Calculated properties

| Crystal | Space group | System | Method | Remark | Lowest stable defect charge state [e] |
|---|---|---|---|---|---|
| corundum (Al2O3) | - | P_O | DD-RSH-CAM | this method missed its lab check | -1 |
| HfZrO4 | Cmmm | In on Hf's site | HSE | a lower state may be missing; a further charge may be stable; not checked against measurements | -1 |
| 4H-SiC | P63mc | Ge on C's site, on the 2b site with 4 Si neighbours at a mean 1.88 Å | HSE | - | 0.00 |
| alpha-quartz GeO2 | P3121 | Ru on Ge's site | HSE | a charge may not be stable | -2 |
| zinc blende BP | - | Ta_i | DD-RSH-CAM | a lower state may be missing; this method missed its lab check | -1 |
| wurtzite InN | - | Fe_In | r²SCAN with HSE06 band edges | this method missed its lab check | 0.00 |
| rutile MgF2 | P42/mnm, No. 136 | Fe_Mg | DD-RSH-CAM | a further charge may be stable; this method missed its lab check | -1 |
| zinc blende CdS | F-43m, No. 216 | O_i | DD-RSH-CAM | a lower state may be missing; a charge may not be stable; this method missed its lab check | -2 |
| c-BN | - | Zn_i | HSE | a lower state may be missing; the guest may have taken a host atom's site; a further charge may be stable; this method missed its lab check | -2 |
| bromellite (BeO) | - | N_O | DD-RSH-CAM | a further charge may be stable; this method missed its lab check | -1 |
| beta-Si3N4 | - | Hf_Si | r²SCAN with HSE06 band edges | a charge may not be stable; a further charge may be stable; the carriers may be the host's own | -4 |
| rhombohedral MoS2 | - | Ti_i | r²SCAN+rVV10 with HSE06 band edges | a lower state may be missing; a charge may not be stable | 0.00 |
| ordered Sc0.125Al0.875N | Cm, No. 8 | Zn_Al, an ordered alloy, on the 2a site with 4 N neighbours at a mean 1.91 Å | DD-RSH-CAM | a lower state may be missing; a further charge may be stable; this method missed its lab check | -1 |
| MgAl2O4 spinel | - | Ba_Mg | HSE | - | 0.00 |
| α-quartz SiO2 | - | Cr_Si | HSE | this method missed its lab check | -2 |
| polar orthorhombic ZrO2 | - | W_Zr | r²SCAN with HSE06 band edges | the carriers may be the host's own; a charge may not be stable; a further charge may be stable | -4 |
| ZnInGaO4 | R3m, No. 160 | Li_Ga | DD-RSH-CAM | - | -2 |
| zinc blende GaSb | - | W_Ga | HSE | a charge may not be stable | -1 |
| ordered Ga0.125Al0.875N | Cm, No. 8 | W_Ga, an ordered alloy | HSE | a charge may not be stable | -2 |
| cubic ZnTe | - | Mg_i | r²SCAN+rVV10 with HSE06 band edges | a lower state may be missing; the guest may have taken a host atom's site | 0.00 |